Relaxed structures from a DFT study of N on O's site near the interface of SiO2 on Si3N4

They can include metastable forms and reference structures, such as a clean host or a free molecule. Learned potentials proposed many of the starting structures, and made any amorphous part.

A periodic cell (H22N163O149Si194, charge -1), relaxed in HSE06:
528
Lattice="11.3 11.3 0 -11.3 11.3 0 0.0291 0.0511 25.4063" pbc="T T T"
O -5.006 10.149 0.139
O 6.325 10.165 0.146
Si -4.431 8.634 0.247
Si 6.864 8.629 0.242
N 1.75 6.458 0.33
Si -8.08 9.733 0.31
Si 3.222 9.726 0.308
O -0.796 10.601 0.328
O 10.515 10.597 0.331
O -2.295 5.908 0.363
N -0.59 7.887 0.447
O -2.269 17.192 0.373
N 1.8 17.777 0.356
N -0.573 19.176 0.446
Si -1.664 2.26 0.705
Si -1.659 13.554 0.701
O 4.998 5.967 0.776
N -7.104 8.371 0.815
N 4.225 8.392 0.786
O 5.005 17.222 0.794
N 1.682 9.265 0.885
N 1.684 20.57 0.882
O -0.22 2.957 0.966
O -0.212 14.255 0.954
Si 1.16 2.044 1.07
N -7.522 11.15 1.089
N 3.777 11.153 1.096
Si 1.158 13.331 1.07
Si -5.193 16.145 1.068
Si 6.137 16.097 1.084
N -3.003 3.098 1.302
Si 3.471 3.865 1.299
Si -5.79 10.924 1.284
Si 5.508 10.904 1.289
N -2.99 14.4 1.291
Si 3.487 15.139 1.337
Si -1.288 6.627 1.409
Si -1.284 17.923 1.418
N 6.269 12.334 1.638
N -5.034 12.353 1.613
O 2.557 2.568 1.695
O 2.557 13.855 1.692
N -6.217 14.841 1.714
N 5.095 14.815 1.73
N -4.674 7.97 1.832
N 6.64 7.982 1.837
N -2.036 12.176 1.838
N 9.269 12.178 1.837
Si 1.518 6.138 1.945
Si -0.676 11.132 1.887
Si 10.63 11.14 1.887
N -0.109 5.516 2.018
N -0.086 16.818 2.015
Si 1.531 17.441 1.977
Si -3.525 12.91 2.075
Si 7.776 12.897 2.084
N 0.685 0.895 2.223
N 0.678 12.192 2.224
N 2.715 4.983 2.337
Si 5.029 8.412 2.344
N 2.724 16.273 2.347
N -4.186 5.287 2.434
Si -6.265 8.428 2.376
N -4.188 16.598 2.422
Si 1.307 9.193 2.571
Si 1.308 20.502 2.577
Si -5.788 13.485 2.703
Si 5.52 13.455 2.73
Si -3.264 3.896 2.81
N -6.093 10.067 2.801
N 5.202 10.051 2.808
Si -3.27 15.209 2.788
N -2.154 7.116 2.902
H -1.024 9.061 2.934
N -0.315 9.781 2.861
Si -7.542 11.033 2.882
Si 3.758 11.015 2.883
Si -3.905 18.236 2.946
N -2.145 18.411 2.905
H -1.023 20.365 2.939
N -0.311 21.082 2.858
Si -3.904 6.928 2.953
N 1.464 7.546 3.078
N 1.479 18.852 3.086
H 3.647 6.855 3.441
N -4.23 13.863 3.404
N 7.077 13.85 3.422
Si -0.321 4.624 3.462
N -8.912 10.191 3.514
N 2.38 10.187 3.516
Si -0.321 15.923 3.46
H 3.616 18.208 3.47
N -6.991 12.578 3.624
N 4.306 12.568 3.64
N 0.876 3.431 3.749
N -1.81 3.849 3.748
N -6.898 7.497 3.69
N 4.403 7.481 3.672
N 0.875 14.73 3.747
N -1.814 15.157 3.733
Si 0.712 1.702 3.829
Si 2.383 4.246 3.835
Si 0.707 12.998 3.831
Si 2.379 15.541 3.851
H -1.565 1.883 4.102
H -1.577 13.166 4.089
N -0.831 1.288 4.452
Si -1.647 6.719 4.532
N -0.836 12.591 4.456
Si -1.648 18.017 4.536
N -4.479 7.381 4.58
N 6.825 7.379 4.581
N 2.409 5.665 4.733
N -0.144 5.998 4.655
Si 1.342 6.919 4.713
N 2.411 16.968 4.736
N -0.14 17.3 4.652
Si 1.341 18.22 4.726
N -9.338 12.444 4.905
N 1.955 12.444 4.909
N 3.432 3.527 4.987
N 3.427 14.824 4.999
N -2.867 5.556 5.116
Si 5.238 7.207 5.141
Si -9.407 10.722 5.096
Si 1.889 10.717 5.094
Si -7.773 13.166 5.095
Si 3.522 13.16 5.104
N -2.862 16.854 5.122
Si -6.061 7.207 5.156
H -3.891 13.765 5.194
H 7.42 13.761 5.2
Si -2.274 15.317 5.448
Si -2.272 4.023 5.459
N 0.322 10.414 5.675
N 0.326 21.714 5.673
N -2.042 7.78 5.846
Si -1.019 11.609 5.779
Si 10.283 11.609 5.777
N -2.04 19.078 5.848
Si -3.519 6.85 5.919
Si -3.521 18.148 5.919
Si 3.306 4.987 5.952
N 4.865 5.666 6.015
N -3.244 14.008 5.954
N 8.062 14.012 5.963
Si 3.307 16.287 5.96
N 4.866 16.965 6.019
N 1.856 7.694 6.209
N -8.233 10.141 6.241
N 3.063 10.142 6.243
N 1.858 18.995 6.216
N -2.382 10.682 6.273
N 8.919 10.682 6.272
H -0.46 5.007 6.366
H -5.751 10.666 6.424
H 5.547 10.666 6.429
H -0.449 16.284 6.353
N 5.057 8.272 6.545
N -6.24 8.273 6.554
N -1.122 15.585 6.643
N -1.132 4.307 6.659
N -7.123 12.833 6.678
N 4.173 12.831 6.686
Si -7.948 8.522 6.796
Si 3.35 8.519 6.788
Si -2.01 9.084 6.89
Si -2.012 20.383 6.889
Si -7.024 11.131 6.967
Si 4.272 11.128 6.97
N -0.573 0.848 7.319
N -0.574 12.148 7.321
N 2.284 5.165 7.37
N -4.301 6.555 7.395
Si 0.351 10.637 7.379
N 2.284 16.467 7.375
Si -5.512 16.573 7.424
Si 5.791 16.571 7.428
N -4.302 17.855 7.396
Si 0.351 21.937 7.378
Si -3.835 13.789 7.543
Si 7.467 13.789 7.55
N -5.239 14.843 7.648
Si 1.832 6.788 7.733
N -3.612 9.162 7.735
N 7.686 9.162 7.732
Si -3.324 10.895 7.743
Si 7.975 10.894 7.742
N 6.061 14.842 7.651
Si 1.833 18.09 7.741
Si -4.977 8.134 7.845
Si 6.319 8.135 7.838
N -0.546 9.282 7.95
N -4.507 12.169 7.914
N 6.793 12.17 7.916
N -0.545 20.583 7.949
N -9.672 11.506 8.14
N 1.627 11.506 8.142
Si -6.624 13.845 8.08
Si 4.676 13.844 8.084
Si -1.048 3.794 8.245
Si -1.046 15.09 8.236
N 0.585 3.155 8.273
N 3.165 7.689 8.321
N 0.588 14.454 8.274
N 3.167 18.989 8.327
Si 0.53 1.492 8.408
Si 0.53 12.791 8.41
N -2.374 2.714 8.507
N -2.375 14.014 8.502
Si 1.958 4.062 8.625
Si 1.958 15.361 8.629
N -7.089 10.844 8.695
N 4.21 10.844 8.699
N 4.903 5.54 8.845
N 4.906 16.841 8.848
N 0.587 6.947 8.936
N -8.035 14.383 8.877
N 3.267 14.387 8.881
N 0.588 18.25 8.94
N -2.428 11.161 9.183
N 8.873 11.159 9.182
Si -5.64 11.67 9.229
Si 5.659 11.669 9.23
Si 0.24 8.6 9.293
Si 0.24 19.903 9.294
Si 4.298 7.014 9.431
Si -8.709 10.969 9.427
Si 2.59 10.967 9.429
Si 4.301 18.314 9.437
N -5.681 8.145 9.46
N 5.616 8.146 9.455
N -1.077 4.858 9.59
Si -1.893 12.756 9.574
Si 9.409 12.753 9.575
N -1.077 16.158 9.579
H -6.02 16.285 9.602
H 5.277 16.281 9.605
N -6.207 13.157 9.703
N 5.093 13.156 9.706
N 1.69 9.546 9.86
N 1.691 20.847 9.86
N -0.212 1.261 9.967
N -0.215 12.563 9.969
H -1.921 4.826 10.141
H -1.93 16.143 10.116
N 1.711 4.829 10.159
Si 0.25 5.739 10.197
N 1.709 16.129 10.162
Si 0.248 17.039 10.197
N -4.836 10.65 10.293
N 6.465 10.648 10.292
Si -7.737 13.594 10.409
Si 3.563 13.593 10.412
Si -3.251 11.181 10.671
Si 8.05 11.178 10.671
N -8.893 12.291 10.664
N 2.405 12.292 10.665
Si -5.428 9.138 10.836
Si 5.87 9.136 10.832
N -0.394 8.677 10.886
N -0.393 19.979 10.887
N 3.867 6.49 11.025
H -2.498 7.035 11.038
N -2.859 12.876 10.973
N 8.442 12.873 10.973
N 3.867 17.788 11.029
H -2.498 18.338 11.035
Si 2.93 5.02 11.342
Si 2.929 16.319 11.345
Si 0.652 0.854 11.365
Si 0.65 12.155 11.366
Si 1.175 9.207 11.457
Si 1.176 20.508 11.457
N -7.632 14.772 11.705
N 3.667 14.772 11.709
N -0.127 6.25 11.835
Si -1.323 7.534 11.764
N -0.129 17.55 11.834
Si -1.324 18.836 11.764
O -4.245 8.743 11.913
O 7.053 8.742 11.91
N -6.821 9.165 11.908
N 4.477 9.166 11.905
N -2.592 10.757 12.225
N 8.708 10.755 12.224
Si -7.531 7.632 12.311
Si 3.768 7.633 12.308
N -10.347 10.671 12.268
N 0.95 10.672 12.267
N 2.042 8.013 12.391
N 2.043 19.312 12.392
Si -2.216 12.469 12.483
Si 9.085 12.466 12.483
N -0.51 1.587 12.589
N -0.511 12.889 12.592
O 2.239 5.417 12.772
O 2.237 16.717 12.774
Si 1.159 6.615 12.927
O -5.699 16.034 12.932
O 5.602 16.033 12.938
Si 1.157 17.915 12.927
Si -3.854 9.934 12.993
Si 7.442 9.933 12.991
N -5.205 11.056 13.025
N 6.093 11.057 13.023
Si -6.776 14.83 13.25
N -1.687 8.161 13.315
Si -6.679 10.234 13.307
Si 4.62 10.234 13.305
Si 4.523 14.829 13.253
N -1.688 19.461 13.315
H -1.115 8.973 13.518
O -8.027 11.112 13.509
O 3.272 11.115 13.505
H -1.12 20.277 13.516
O -5.891 13.536 13.584
O 5.408 13.535 13.586
N -6.638 7.049 13.747
N 4.66 7.05 13.743
O -3.259 12.939 13.661
O 8.04 12.937 13.659
Si -9.589 10.741 13.787
Si 1.711 10.741 13.785
Si -5.287 5.959 13.911
O -3.841 6.75 13.884
Si -4.788 12.441 13.946
Si 6.511 12.44 13.945
Si -5.288 17.26 13.907
O -3.842 18.05 13.876
Si 0.117 1.877 14.129
Si 0.117 13.176 14.133
O 1.174 3.086 14.204
O 1.173 14.387 14.206
O 0.841 6.885 14.504
Si -2.883 7.937 14.517
O 0.843 18.184 14.506
Si -2.888 19.236 14.513
O 3.593 3.725 14.607
N -3.723 9.438 14.642
N 7.573 9.438 14.64
O -10.359 11.868 14.609
O 0.942 11.868 14.61
O 3.592 15.023 14.612
O 1.521 9.424 14.666
O 1.519 20.724 14.67
N -6.441 9.542 14.89
N 4.856 9.542 14.887
O -1.053 2.133 15.189
Si -6.774 7.915 15.237
Si 4.523 7.915 15.234
O -1.049 13.433 15.198
O -5.091 5.161 15.319
O -5.092 16.462 15.312
Si 2.24 3.289 15.422
Si 2.238 14.588 15.425
Si 1.535 8.022 15.45
O -4.9 11.827 15.458
O 6.399 11.827 15.457
Si 1.538 19.321 15.451
Si -5.006 10.19 15.623
Si 6.29 10.189 15.623
O 3.054 7.628 15.817
O 3.057 18.929 15.819
O -2.183 7.752 15.956
O -2.191 19.049 15.954
O -8.883 13.175 16.248
O -5.661 7.395 16.323
O 5.637 7.395 16.317
O 2.413 13.175 16.254
O 1.536 4.37 16.456
O 1.534 15.673 16.457
Si -4.959 5.968 16.71
Si -4.972 17.263 16.708
Si -1.057 1.98 16.79
O -0.786 5.8 16.847
Si -1.056 13.276 16.799
O -0.801 17.092 16.837
O 0.825 8.244 16.871
O 0.832 19.535 16.877
Si -1.992 6.794 17.243
O -5.135 9.961 17.232
O 6.158 9.965 17.233
O 8.755 12.846 17.165
O -2.547 12.851 17.168
Si -2.007 18.087 17.238
O 0.088 0.958 17.266
O -3.47 6.102 17.334
O 0.089 12.253 17.275
O -3.482 17.397 17.334
Si 0.22 4.663 17.407
Si -9.606 12.192 17.374
Si 1.694 12.187 17.382
Si 0.212 15.965 17.399
O -0.717 3.365 17.502
O -9.332 10.569 17.478
O 1.974 10.567 17.491
O -0.708 14.659 17.515
O -5.843 16.415 17.724
O 5.48 16.422 17.739
Si 1.234 9.235 18.106
Si 1.224 20.546 18.098
O -6.626 14.092 18.397
O 4.689 14.094 18.387
Si -3.333 13.097 18.548
Si -5.458 10.768 18.61
Si 5.846 10.767 18.616
Si 7.982 13.085 18.552
O 7.283 14.547 18.593
O -4.038 14.553 18.579
O -1.64 7.517 18.661
O -0.189 9.683 18.743
O -6.914 11.455 18.742
O -4.459 11.998 18.698
O 6.845 11.998 18.699
O -9.034 12.856 18.734
O 2.273 12.865 18.736
Si -5.512 15.218 18.745
Si 5.811 15.21 18.739
O -1.644 18.815 18.653
O -0.199 20.987 18.734
O 4.393 11.464 18.759
O 0.6 5.058 18.906
O 0.59 16.382 18.897
Si -7.47 12.928 19.142
Si 3.837 12.939 19.139
O 2.114 8.363 19.171
O 2.105 19.697 19.189
Si -1.323 20.145 19.546
Si -1.312 8.845 19.559
O -2.261 12.816 19.712
O 9.057 12.797 19.711
O -2.732 9.576 19.776
O 8.568 9.589 19.764
O -5.256 9.835 19.924
O 6.047 9.835 19.927
O -5.562 15.946 20.166
O 5.75 15.933 20.173
O 3.842 17.866 20.214
O 3.839 6.561 20.283
Si 0.762 4.956 20.512
Si 2.506 7.47 20.502
Si 0.741 16.265 20.499
Si 2.508 18.77 20.478
O 1.881 3.812 20.728
O -7.382 13.355 20.689
O 3.928 13.405 20.68
O 1.85 15.111 20.722
O 1.302 6.441 20.913
Si -3.924 9.843 20.855
Si 7.379 9.84 20.857
O 1.316 17.737 20.912
Si 4.855 5.608 21.14
O -0.696 8.753 21.066
Si 4.846 16.915 21.084
O -0.703 20.042 21.054
Si -2.333 12.294 21.242
Si 8.972 12.289 21.246
O -0.625 4.522 21.289
O -0.64 15.84 21.288
Si 3.154 3.211 21.529
O -3.637 11.328 21.489
O 7.664 11.33 21.485
Si 3.139 14.541 21.513
O -1.066 11.365 21.59
O 10.234 11.352 21.611
O 2.823 8.525 21.685
O 2.872 19.753 21.722
O 5.9 6.51 21.942
O -2.331 2.404 22.034
O 4.061 4.466 21.972
O -5.505 6.535 21.983
O -4.037 8.71 22.007
O 7.301 8.714 22.006
O -2.333 13.706 22.038
O 4.003 15.839 21.958
Si -0.469 21.25 22.145
Si -0.463 9.971 22.151
O 1.102 10.293 22.389
O 1.11 21.551 22.367
Si -1.241 3.54 22.467
Si -1.257 14.852 22.464
O -8.654 13.731 22.821
O 2.664 13.767 22.821
Si -4.487 7.404 22.879
Si 6.843 7.405 22.887
O -0.017 2.66 23.013
Si -9.118 9.203 22.968
Si 2.17 9.212 22.982
O -0.009 13.989 22.999
O -3.211 6.486 23.279
O -3.16 17.805 23.293
O -1.218 9.499 23.498
O -1.168 20.759 23.511
Si 1.41 2.955 23.695
O -1.973 4.328 23.685
O 1.433 4.609 23.738
Si 1.409 14.246 23.686
O -1.967 15.626 23.695
N 3.645 6.626 23.845
O 1.188 8.213 23.798
O 1.458 15.925 23.753
O 1.277 19.443 23.8
O 3.679 17.846 24.018
O -8.085 9.826 24.064
O 3.189 9.868 24.068
Si -2.962 5.363 24.436
N -5.185 7.789 24.397
N 6.152 7.796 24.392
Si -2.958 16.673 24.443
Si 2.575 5.558 24.495
Si 2.542 16.808 24.593
H -1.741 13.118 24.736
H 9.543 13.13 24.739
O 1.493 1.89 24.922
O 1.507 13.2 24.918
O -4.373 4.764 25.021
Si 4.658 7.167 25.023
O -4.362 16.075 25.025
Si -6.589 7.167 25.142
Si -1.341 9.281 25.091
Si -1.341 20.577 25.105
O 3.31 4.237 25.169
O 3.353 15.541 25.196
Si 1.073 7.986 25.384
O -2.861 8.905 25.371
O 8.451 8.904 25.4
Si 1.077 19.294 25.392
